Computed values

| Compound | Space group | System | Method | Remark | Result |
|---|---|---|---|---|---|
| Co | P63/mmc | He migration by the interstitial mechanism, ferromagnetic, at the highest saddle for diffusion along [001], He next to 6 Co | RPBE | - | closest He-Co contact 1.94 Å; distance from He to the nearest ideal Co lattice site 1.77 Å; He jump distance 1.25 Å |
| amorphous indium gallium zinc oxide with an atomic ratio of In:Ga:Zn = 1:1:2 | - | O atom (bonded to 2 In, 1 Ga and 1 Zn at 1.86 to 2.44 Å), defect-free quenched configuration #7 | r²SCAN | such values missed their lab check; a learned potential made the glass; the sign means little, as η is near 1 | NQCC C_Q for ¹⁷O 2.68 MHz; η (EFG) 0.93 |
| S diffusion along the coincidence interface of Cu(001) with TiN(001) | - | matched at 13:9 surface cells, rotated by 33.7°, TiN strained by 1.5% and 1.5% | GGA-PBEsol | the same calculation in r2SCAN missed its lab check; an idealized interface | energy penalty for substitutional occupancy by S relative to its most stable state there 0.01 eV; excess energy of the S_Cu–V_Cu defect complex over the most favorable S state there 0.00 eV; energy difference between the S interstitial or interstitialcy and the most stable state of S there 0.22 eV |
| a-Al2O3 with OH coverage of 7.2 nm⁻² | - | C atom (bonded to 3 H and Si; one of 3 alike) of intact adsorbed SiMe3(OMe), adsorbed at an areal density of 0.90/nm² | PBEsol ΔSCF on r2SCAN+rVV10 geometries | not checked against measurements; one small patch, and a learned potential made the glass; the surface is metastable, as it has a lower form | C 1s CLS relative to the C bound to 3 H and Si in gas-phase SiMe3(OMe) -0.03 eV |